DFT results

## Fr2Sr2BiSb [P4mm]
r²SCAN+rVV10 results
electron band mass: 0.18 m0

## BaPr2PdO5 [P4/mbm]
r²SCAN results
electron band mass: 3.30 m0

## Rb2K2ZnBi2 [R-3m]
r²SCAN+rVV10 results
electron band mass: 0.22 m0

## RaSi7P10 [#1]
r²SCAN results
electron band mass: 0.40 m0

## TaCuS3 [#62]
r²SCAN results
electron band mass: 1.40 m0

## Sc2Ba2O5 [#15]
r²SCAN results
electron band mass: 0.68 m0

## Rb3GeF7 [#127]
r²SCAN results
electron band mass: 0.61 m0

## CuIBr3 [P-1]
r²SCAN+rVV10 results
electron band mass: 0.34 m0

## Tb4N2Se3 [C2/m]
r²SCAN results
electron band mass: 0.88 m0

## Ca2BrClF2 [#99]
r²SCAN+rVV10 results
electron band mass: 0.68 m0

## C8H11Br3Ti [#2]
r²SCAN+rVV10 results
electron band mass: 20.00 m0

## manganese bismuth telluride (Bi2MnTe4) [#166]
HSE results
electron band mass: 0.34 m0